Task: estimate the rev-vdW-DF2 result for the reaction MoO2Cl2* → MoOCl2* + O* on Mo(110) precovered with 5.3 Cl per nm² (1.12 nm² cell) (remark: this method missed its lab check on clean surfaces' barriers; the layer rearranges into a higher form than its reference, and a lower one may exist).
Answer: transition-state level on the energy profile, with the gas-phase reactant as zero -3.40 eV and transition-state destabilization relative to the clean surface, both energies referenced to the gas (positive = less stable) 1.30 eV

Task: estimate the r2SCAN+rVV10 on rescaled rev-vdW-DF2 geometries result for the Si-terminated PtSi(011) slab with one Ti atom substituted for Si in its uppermost atomic plane (axis convention b < a < c) (remark: the same calculation in rev-vdW-DF2 missed its lab check on pure metals; magnetic, but relaxed without spin).
Answer: substitution energy of Ti for Si relative to bulk Ti and bulk Si 0.43 eV and energy of the impurity at this site relative to the same kind of site 5.1 Å deep (negative means more stable here) 0.21 eV

Task: estimate the transition-state theory on r2SCAN+rVV10 result for tetrakis(dimethylamido)hafnium adsorbed on a full inhibitor layer of (dimethylamino)trimethylsilane (bound by SiMe3(NMe2) → SiC5H14N* + ½ H2; 1.8 per nm²) on bare platinum(111) (simulation cell cross-section 1.67 nm²) (remark: not checked against measurements; with estimated vibrations).
Answer: k$_B$ T² d ln k$_{des}$/dT for molecular desorption at 250 °C 0.68 eV, log10 of the attempt frequency for molecular desorption in s⁻¹ at 250 °C 19.1, log10 of the molecular desorption rate constant in s⁻¹ at 150 °C 11.0 and log10 of the molecular desorption rate constant in s⁻¹ at 250 °C 12.6

Q: What does PBE0-D3(BJ)/SMD//B3LYP-D4 give for Si–O bond cleavage by aqueous F⁻ in the low-k organosilicate cluster model Si(CH$_3$)$_2$(OH)-OSiH$_3$ (extra explicit waters: 3, etchant: 1 M, mechanism: associative) (remark: this method missed its lab check)?
A: The ΔG‡(25 °C, largest rise from reactants or any earlier minimum) is 82.1 kJ/mol and the lg(k/s⁻¹) per bond from Eyring theory at 25 °C and c(etchant) = 1 mol/L is -1.6.

Q: What does rev-vdW-DF2 give for the reaction SiH2F2* → SiH2F* + F* on Ru(0001) (remark: this method missed its lab check; the path may rise further; it probably has a faster way to split; only an estimate, as no saddle converged; a reactant or product has no intact minimum)?
A: The transition-state level on the energy profile, with the gas-phase reactant as zero is -0.16 eV.

Q: What does scalar-relativistic PBE0 give for an isolated pair of neutral H and K atoms (lowest electronic state found, relative to the separate atoms) (remark: not checked against measurements)?
A: The interaction energy at a separation of 0.25 Å is 335.2 eV, the interaction energy at a separation of 0.3 Å is 238.9 eV, the interaction energy at a separation of 0.35 Å is 174.2 eV, the interaction energy at a separation of 0.4 Å is 128.6 eV, the interaction energy at a separation of 0.45 Å is 95.93 eV and the interaction energy at a separation of 0.5 Å is 72.34 eV.

Task: estimate the HISS + one-dimensional multiphonon theory with HSE06 coupling result for silicon-site arsenic in β-Si$_3$N$_4$ (μ$_{tot}$(q = -2) = 1 μB, μ$_{tot}$(q = -3) = 0 μB) (remark: it has rearranged away from the named sites; one charge is never the lowest (negative U); other routes probably dominate; the repulsion is overstated; such values missed their lab check badly, and real capture can be far faster).
Answer: direct non-radiative multiphonon capture cross-section for electrons at room temperature, defect initially in charge state -2 1.3e-21 cm²

Task: estimate the DFT (PBEsol) result for a rutile TiO$_2$ supercell (12 formula units) containing 1 oxygen vacancy and 2 Lu substituting for Ti (configuration: lowest-energy found, stress: none, space group: Pm) (remark: not checked against measurements; the rutile cell can't hold a distortion that may lower it).
Answer: lowest zone-center optical phonon frequency of the 35-atom cell without LO-TO splitting 37 cm⁻¹ and highest Γ-point optical phonon frequency (35-atom cell, without LO-TO splitting) 830 cm⁻¹